First-principles data

Q: What does LDA on r²SCAN+rVV10 geometries give for a polar o-phase (Pca21) ZrO$_{2}$ (001) film with 6 layers of metal ions and vacuum on both sides (polar axis along c, 1×2 supercell (53 Å²) with 2 OH⁻ adsorbed on the positive surface and 2 H⁺ on the negative surface, 1 Ca substituting for Zr and 1 oxygen vacancy, dopants in the outermost cation layer of the positive polar surface) (remark: not checked against measurements; the doped film is only metastable; sensitive to the arrangement of H)?
A: The change in vacuum-level discontinuity on dopant incorporation (surface with positive polarization charge minus surface with negative polarization charge) is 0.79 eV.

Task: estimate the r²SCAN+rVV10 result for a free-standing (111) film of 6 cation layers cut from polar orthorhombic (Pca21) HfO2 (polar axis c, with 1 × (OH⁻ added on the positive face and H⁺ added on the negative face), doped with 2 Gd for Hf and 1 O vacancy per 45 Å² cell, dopants in the middle layers) (remark: not checked against measurements; the doped film is only metastable; sensitive to the arrangement of H; its sign can depend on which middle layer the dopants took).
Answer: change in vacuum-level discontinuity on dopant incorporation (surface with positive polarization charge minus surface with negative polarization charge) 0.04 eV

Task: estimate the r²SCAN+rVV10 result for a polar o-phase (Pca21) ZrO$_{2}$ (001) film with 6 layers of metal ions and vacuum on both sides (polar axis ∥ c, 1×2 cell (53 Å²), per cell: 2 OH⁻ added on the (+) face, as many H⁺ on the (−) face, 2 mid-film Zr replaced by Nd, 1 O vacancy) (remark: not checked against measurements; includes a rearrangement of a face; sensitive to the arrangement of H; its sign can depend on which middle layer the dopants took).
Answer: change in vacuum-level discontinuity on dopant incorporation (surface with positive polarization charge minus surface with negative polarization charge) -1.43 eV

Q: What does LDA on r²SCAN+rVV10 geometries give for a free-standing (101) film of 6 cation layers cut from tetragonal (P42/nmc) Hf0.5Zr0.5O2 (indexed on a 3.6 × 3.6 × 5.2 Å cell, Hf and Zr in alternate planes, with 2 H2O taken up on each face, doped with 1 Ti for Hf per 45 Å² cell, dopants in the outermost cation layer at the face with the higher vacuum level before doping) (remark: not checked against measurements; sensitive to the arrangement of H)?
A: The Δ(ΔE$_{vac}$) on doping (higher minus lower vacuum-level face of the undoped film) is -0.10 eV.

Q: What does LDA on r²SCAN+rVV10 geometries give for a polar o-phase (Pca21) HfO$_{2}$ (010) film with 6 layers of metal ions and vacuum on both sides (Ps ∥ c, clean 2×1 surface supercell, 2 Y_Hf and 1 V_O per 53 Å² cell, placed in the central layers) (remark: not checked against measurements; includes the doped film's leaving its phase; its sign can depend on which middle layer the dopants took)?
A: The Δ(ΔE$_{vac}$) on doping (higher minus lower vacuum-level face of the undoped film) is -0.34 eV.

Task: estimate the r²SCAN on r²SCAN+rVV10 geometries result for a freestanding HfO$_{2}$ membrane with ($\bar{1}$11) faces and 6 cation layers, derived from the monoclinic P21/c polymorph (with 2 H2O taken up on each face, doped with 1 Ti for Hf per 44 Å² cell, dopants in the outermost cation layer) (remark: not checked against measurements; sensitive to the arrangement of H).
Answer: dopant-induced shift in the vacuum-level step ΔE$_{vac}$ (dopant side minus far side) 0.16 eV

Task: estimate the r²SCAN on r²SCAN+rVV10 geometries result for a free-standing (111) film of 6 cation layers cut from polar orthorhombic (Pca21) ZrO2 (polar axis c, with 1 × (OH⁻ added on the positive face and H⁺ added on the negative face), doped with 2 Gd for Zr and 1 O vacancy per 46 Å² cell, dopants in the outermost cation layer at the polarization's negative face) (remark: not checked against measurements; includes a lasting rearrangement of the host; sensitive to the arrangement of H).
Answer: change in vacuum-level discontinuity on dopant incorporation (surface with positive polarization charge minus surface with negative polarization charge) 0.73 eV

Q: What does r²SCAN+rVV10 give for a free-standing (111) film of 6 cation layers cut from polar orthorhombic (Pca21) HfO2 (polar axis c, 1×2 cell, with 2 × (OH⁻ added on the positive face and H⁺ added on the negative face), doped with 1 Si for Hf per 90 Å² cell, dopants in the outermost cation layer at the polarization's negative face) (remark: not checked against measurements; sensitive to the arrangement of H)?
A: The change in vacuum-level discontinuity on dopant incorporation (surface with positive polarization charge minus surface with negative polarization charge) is -0.30 eV.